crystal  system  method  remark  mean effective coordination number (ECoN) of Mg  average bond length d_avg at the Mg site [angstrom]  mean net atomic charge of Mg from Bader analysis [e]  d_min(Mg–V_O) [angstrom]  avg. bond-vector change (far from dopants) [angstrom]
unsupported (101) thin film of I41/amd anatase TiO2 with a thickness of 6 metal-atom layers  2×1 supercell, non-passivated, 1 Mg_Ti and 1 V_O in each 39 Å² cell, dopants placed in the outermost cation layer  r²SCAN+rVV10  not checked against measurements  4.0  1.967  1.68  2.00  0.01